First-principles data

amorphous Hf2Si2O5N2, reaction Hf-O + NH3 → Hf-NH2 + H-O of one molecule with one Hf-O bond, at one 2.02 Å bond picked for a low transition state, with the attacked Hf bonded to 6 O, and the leaving O to 2 Hf at an angle of 104° to the bond, with the molecule beside it, before it reacts by r2SCAN+rVV10 (remark: a learned potential made the glass; other bonds change too) → partial charge of the attacked hafnium from Bader analysis 2.64 e, AIM charge on the departing oxygen atom -1.26 e, Bader charge on the N atom of the molecule -1.41 e, Bader charge on the transferred H atom 0.52 e